First-principles data

| crystal | space group | functional | result |
|---|---|---|---|
| InGeIrO6 | P-31c, No. 163 | r²SCAN | mean Bader charge (In) 2.05 e; mean Bader charge (Ge) 2.53 e; mean Bader charge (Ir) 2.05 e; mean Bader charge (O) -1.10 e |
| Li3Pb2Cl7 | Cmc2_1, No. 36 | r²SCAN+rVV10 | energy above hull 69 meV/atom; cohesive energy 3.41 eV/atom; density 3.93 g/cm³; formation energy with spin-orbit coupling -1.674 eV/atom |
| SrY2F8 | P4/mmm, No. 123 | r²SCAN | electron mass (in the ab plane) 1.0 m_e; electron mass (along c) 0.86 m_e |
| Zr2I5Cl | Amm2 | r²SCAN+SOC | r2SCAN gap with the coupling 0.20 eV |
| Mg14ZrSn | Amm2, No. 38 | r²SCAN | states at Fermi level with spin-orbit coupling 0.44 per eV per atom |
| SnP7 | P2_1/c, No. 14 | r²SCAN | hole mass (along b) 0.28 m_e; hole mass (at 9° from [10−1]) 0.62 m_e; hole mass (at 9° from [101]) 1.9 m_e |
| Ba8Sr2Zn | Immm | r²SCAN | bulk modulus 10 GPa |
| RhGeS3 | P2_1/m, No. 11 | r²SCAN+rVV10 | mean Bader charge (Rh) 0.60 e; mean Bader charge (Ge) 1.10 e; mean Bader charge (S) -0.56 e |
| HgSnBi2 | I-42d, No. 122 | r²SCAN+rVV10 | nearest neighbours (Hg–Bi) 2.89 Å; nearest neighbours (Sn–Bi) 2.92 Å |
| Y6AsP2S3 | C2/m, No. 12 | r²SCAN | plasma frequency 4.55 eV; rms Fermi velocity 7.56 ×10⁵ m/s; resistivity times mean free path 18.8 ×10⁻¹⁶ Ω m²; lowest plasma frequency 4.22 eV; highest plasma frequency 4.89 eV; resistivity times mean free path along best axis 16.7 ×10⁻¹⁶ Ω m² |
| Y2Pd4Zn5 | Fmmm, No. 69 | r²SCAN | width of hyperbolic range 0.00 eV; mean interband ε2 from 800 to 2500 nm 38 |
| Mo5Rh6Pd | Immm, No. 71 | r²SCAN | resistivity times mean free path along worst axis 21.2 ×10⁻¹⁶ Ω m² |
| CaPt4In | F-43m, No. 216 | r²SCAN | colour CIELAB (L*) 81; colour CIELAB (a*) 3; colour CIELAB (b*) -6; colour CIELAB (C*) 6 |
| La2IrAu3Ge4 | P4mm, No. 99 | r²SCAN | unscreened plasma energy of free electrons 4.37 eV; least unscreened plasma energy over polarisations 3.41 eV; lowest plasmon 13.43 eV; sunlight absorbed by an opaque piece 45 %; daylight through a 10 nm film 29 %; width of hyperbolic range 0.00 eV |
| LiC12 | P6/mmm, No. 191 | r²SCAN+rVV10 | mean Bader charge (Li) 0.89 e; mean Bader charge (C) -0.07 e |
| Ir7Al | Fm-3m, No. 225 | r²SCAN | interband ε2 (3 eV) 15; interband ε2 (5 eV) 9.8 |